| Crystal | Space group | Case | Method | Result |
|---|---|---|---|---|
| hexagonal graphite (carbon) | - | -1.5% uniaxial strain along [11-20] | DFT-LDA | energy relative to the unstrained cell 6.401 meV/atom; uniaxial stress, positive in tension -16.05 GPa |
| B3 zinc monoxide | - | +2% biaxial strain in the (111) plane | PBE+D4+U | energy relative to the unstrained cell 6.887 meV/atom; mean in-plane stress, positive in tension 5.383 GPa |
| ScAlN2 | P4/mmm | -1% uniaxial strain along [110] | CHGNet 0.3.0 (machine-learned potential) | energy relative to the unstrained cell 0.543 meV/atom; uniaxial stress, positive in tension -1.851 GPa |
| tetragonal rutile tin(IV) oxide | - | -3% biaxial strain in the (001) plane, other dimensions held | rigid-ion Morse (force field) | energy relative to the unstrained cell 35.82 meV/atom; mean in-plane stress, positive in tension -17.22 GPa |
| BN | F-43m | +1.2% uniaxial strain along [001] | non-SCC DFTB (tight binding) | energy relative to the unstrained cell 1.754 meV/atom; uniaxial stress, positive in tension 7.350 GPa |
| ordered Ga0.5Al0.5P | P-4m2, #115 | +1% biaxial strain in the (001) plane | SevenNet-0 (machine-learned potential) | energy relative to the unstrained cell 1.249 meV/atom; mean in-plane stress, positive in tension 0.958 GPa |
| AlBN2 | P3m1, #156 | -2.4% biaxial strain in the (10-10) plane | AM05 | energy relative to the unstrained cell 17.67 meV/atom; mean in-plane stress, positive in tension -14.65 GPa |
| GaAl2N3 (gallium aluminum nitride) | I4/mmm, #139 | -2.25% biaxial strain in the (100) plane | DFT-LDA | energy relative to the unstrained cell 18.43 meV/atom; mean in-plane stress, positive in tension -16.05 GPa |
| L12 scandium trialuminide | Pm-3m, #221 | +1.6% biaxial strain in the (111) plane | PET-OMat-S (machine-learned potential) | energy relative to the unstrained cell 4.454 meV/atom; mean in-plane stress, positive in tension 2.546 GPa |
| Hf2Au | I4/mmm | +2.4% biaxial strain in the (001) plane | PET-OMAD-S (machine-learned potential) | energy relative to the unstrained cell 4.086 meV/atom; mean in-plane stress, positive in tension 1.421 GPa |
| ordered Ge0.75Si0.25 | P3m1, #156 | -4.5% biaxial strain in the (0001) plane | Tersoff (force field) | energy relative to the unstrained cell 57.49 meV/atom; mean in-plane stress, positive in tension -9.841 GPa |
| B1 lead monoselenide | - | -0.8% biaxial strain in the (001) plane | DFT (PBEsol) | energy relative to the unstrained cell 1.802 meV/atom; mean in-plane stress, positive in tension -1.244 GPa |
| KZnAs (potassium zinc arsenide) | P63/mmc, #194 | +1.5% uniaxial strain along [0001] | PET-OMat-S (machine-learned potential) | energy relative to the unstrained cell 0.716 meV/atom; uniaxial stress, positive in tension 0.544 GPa |
| Sn2GeSi | P-4m2 | +3% uniaxial strain along [001] | GFN1-xTB (tight binding) | energy relative to the unstrained cell 3.285 meV/atom; uniaxial stress, positive in tension 1.292 GPa |
| dicopper oxide (Cu2O) | Pn-3m, #224 | +1% uniaxial strain along [001] | PBE+D3(BJ) | energy relative to the unstrained cell 0.075 meV/atom; uniaxial stress, positive in tension 0.183 GPa |
| L11 PtCu | R-3m, #166 | +3% uniaxial strain along [0001] | EAM (force field) | energy relative to the unstrained cell 7.235 meV/atom; uniaxial stress, positive in tension 6.146 GPa |
| BeZn2S2Se | P3m1 | +3% biaxial strain in the (0001) plane | DFT (PBEsol) | energy relative to the unstrained cell 14.67 meV/atom; mean in-plane stress, positive in tension 4.177 GPa |
| B2NP | Amm2, #38 | -1.5% uniaxial strain along [100] | PBE+D3 | energy relative to the unstrained cell 3.346 meV/atom; uniaxial stress, positive in tension -6.826 GPa |
| rock-salt strontium monosulfide | Fm-3m, #225 | +3.6% uniaxial strain along [111], other dimensions held | DFT-LDA | energy relative to the unstrained cell 8.541 meV/atom; uniaxial stress, positive in tension 3.306 GPa |
| cubic rhenium(VI) oxide | Pm-3m, #221 | -3% biaxial strain in the (111) plane, other dimensions held | SevenNet-0 (machine-learned potential) | energy relative to the unstrained cell 42.72 meV/atom; mean in-plane stress, positive in tension -17.98 GPa |
| zinc-blende ZnS | F-43m, #216 | -1% uniaxial strain along [111] | DFT (PBEsol) | energy relative to the unstrained cell 0.811 meV/atom; uniaxial stress, positive in tension -1.219 GPa |
| γ-titanium monoaluminide | P4/mmm, #123 | +2% uniaxial strain along [110], other dimensions held | PET-OMat-S (machine-learned potential) | energy relative to the unstrained cell 3.468 meV/atom; uniaxial stress, positive in tension 3.250 GPa |
| wurtzite indium mononitride | P63mc, #186 | +3.6% uniaxial strain along [11-20] | PET-MAD-S 1.6 (machine-learned potential) | energy relative to the unstrained cell 9.003 meV/atom; uniaxial stress, positive in tension 5.219 GPa |
| zinc-blende InP | F-43m | +1% uniaxial strain along [111] | DFT-LDA | energy relative to the unstrained cell 0.870 meV/atom; uniaxial stress, positive in tension 1.118 GPa |
| c-boron monoarsenide | - | +2.25% biaxial strain in the (001) plane, other dimensions held | DFT (PBE) | energy relative to the unstrained cell 13.61 meV/atom; mean in-plane stress, positive in tension 6.600 GPa |
| α-gallium mononitride | - | +1.5% biaxial strain in the (0001) plane | DFT (PBEsol) | energy relative to the unstrained cell 5.745 meV/atom |
| fcc Ca | Fm-3m | +3% shear strain between [001] and [110] | MEAM (force field) | energy relative to the unstrained cell 1.234 meV/atom; shear stress 0.303 GPa |
| silver aluminum disulfide (AgAlS2) | P3m1, #156 | +1.5% uniaxial strain along [0001] | r2SCAN meta-GGA | energy relative to the unstrained cell 2.061 meV/atom; uniaxial stress, positive in tension 2.438 GPa |
| wurtzite aluminium nitride | - | +1.2% uniaxial strain along [1-100] | DFT (PBE) | energy relative to the unstrained cell 1.383 meV/atom; uniaxial stress, positive in tension 3.762 GPa |
| cadmium diarsenide (CdAs2) | I4122, #98 | -0.8% biaxial strain in the (001) plane | PET-OMat-S (machine-learned potential) | energy relative to the unstrained cell 0.443 meV/atom; mean in-plane stress, positive in tension -0.340 GPa |
| Li3Au | Fm-3m | -1.5% uniaxial strain along [001] | PET-OMAD-S (machine-learned potential) | energy relative to the unstrained cell 0.077 meV/atom; uniaxial stress, positive in tension -0.129 GPa |
| AuCu3-type YIn3 | Pm-3m | -3% biaxial strain in the (001) plane | PET-OMat-S (machine-learned potential) | energy relative to the unstrained cell 9.841 meV/atom; mean in-plane stress, positive in tension -2.279 GPa |